Compound; System; Functional; Remark; Result
OSiMe3- and OH-terminated amorphous SiO₂ (2.1 and 2.1 per nm², respectively); "surface Si atom (bonded to O and 2 C, and to O of the adsorbate; 1.7 Å below the adsorbate-free surface's top heavy atom) beside reacted acetylacetone (enol) (turned into C6H11O2 (with CH3 from the slab, on Si)), θ = 0.69 nm⁻²"; r²SCAN ΔSCF on r²SCAN+rVV10 geometries; "its lab check passed, but had no case like this; one small patch, and a learned potential made the glass; the surface is metastable, as it has a lower form; other products may be lower"; "Si 2p3/2 core ionization energy (relative to the vacuum level of the surface with no adsorbate, calibrated using one experimental peak) 106.24 eV; ΔBE(Si 2p3/2) vs. the substrate peak -2.14 eV; Si 2p3/2 CLS in the initial-state approximation, relative to the substrate peak -1.82 eV; final-state (screening) contribution to the Si 2p3/2 binding energy shift from the substrate line -0.32 eV"
adsorbate-free β-Si₃N₄(0001); "surface Si atom (bonded to 3 N, and to O of the adsorbate; 0.3 Å below the adsorbate-free surface's top heavy atom; Si-N 1.62 to 1.80 Å, Si-adsorbate O 1.71 Å) beside intact adsorbed Mo(CO)6, θ = 0.67 nm⁻²"; PBEsol ΔSCF on r²SCAN+rVV10 geometries; "its lab check passed, but had no case like this; the surface is metastable, as it has a lower form; at best metastable, as a reacted form is lower"; "Si 2p3/2 core ionization energy (relative to the vacuum level of the surface with no adsorbate, calibrated using one experimental peak) 106.68 eV; ΔBE(Si 2p3/2) vs. the substrate peak -0.04 eV"
bare α-Al2O3(1-102); "Si atom (in C3H9Si; bonded to 3 C, and to O of the surface) of reacted SiMe3Cl (split into C3H9Si (on O) and Cl (on Al)), coverage 0.82 per nm²"; r²SCAN ΔSCF on r²SCAN+rVV10 geometries; "its lab check passed, but had no case like this; other products may be lower"; Si 2p3/2 core ionization energy (relative to the vacuum level of the surface with no adsorbate, calibrated using one experimental peak) 106.45 eV
bare Si(100), with buckled dimers (p(2×2)); "surface Si atom (bonded to 3 Si, and to N of the adsorbate; 0.4 Å below the adsorbate-free surface's top heavy atom; one of 2 alike) beside intact adsorbed Zr(NEtMe)4, coverage 0.42 per nm²"; HSE06 ΔSCF on r²SCAN+rVV10 geometries; "its lab check passed, but had no case like this; partly dissociated, with a bond stretched by over 18%"; "Si 2p3/2 core ionization energy (relative to the vacuum level of the surface with no adsorbate, calibrated using one experimental peak) 104.75 eV; ΔBE(Si 2p3/2) vs. the substrate peak 0.46 eV"
adsorbate-free (100) surface of Si₀.₅Ge₀.₅ with p(2×2)-ordered tilted dimers; "surface Si atom (bonded to Si and 2 Ge, and to Ru of the adsorbate; 0.4 Å below the adsorbate-free surface's top heavy atom) beside intact adsorbed Ru(EtCp)2, θ = 0.82 nm⁻²"; PBEsol ΔSCF on r²SCAN+rVV10 geometries; "its lab check passed, but had no case like this; one random arrangement of the alloy; partly dissociated, with a bond stretched by over 18%"; "Si 2p3/2 core ionization energy (relative to the vacuum level of the surface with no adsorbate, calibrated using one experimental peak) 104.26 eV; ΔBE(Si 2p3/2) vs. the substrate peak -0.04 eV"
clean (100)-oriented TiN surface; Si atom (bonded to 2 C and 2 Cl, and to N of the surface) of intact adsorbed SiMe2Cl2, θ = 0.86 nm⁻²; RPBE ΔSCF on r²SCAN+rVV10 geometries; "its lab check passed, but had no case like this; partly dissociated, with a bond stretched by over 18%; at best metastable, as a reacted form is lower"; Si 2p3/2 binding energy (referenced to the Fermi level, calibrated to one measured line) 102.05 eV
clean m-ZrO₂(1̄11); Si atom (bonded to 3 Cl and Si, and to O of the surface) of intact adsorbed Si2Cl6, θ = 0.75 nm⁻²; r²SCAN ΔSCF on r²SCAN+rVV10 geometries; "its lab check passed, but had no case like this; at best metastable, as a reacted form is lower"; Si 2p3/2 core ionization energy (relative to the vacuum level of the surface with no adsorbate, calibrated using one experimental peak) 107.56 eV
bare CoSi2(111), ending in a Si-Co-Si trilayer; "surface Si atom (bonded to 3 Co and 2 Si, and to Cl of the adsorbate; level with the adsorbate-free surface's top heavy atom) beside intact adsorbed MoOCl4, coverage 0.91 per nm²"; PBEsol ΔSCF on r²SCAN+rVV10 geometries; "its lab check passed, but had no case like this; partly dissociated, with a bond stretched by over 18%; at best metastable, as a reacted form is lower"; "Si 2p3/2 binding energy (referenced to the Fermi level, calibrated to one measured line) 99.69 eV; ΔBE(Si 2p3/2) vs. the substrate peak 0.11 eV"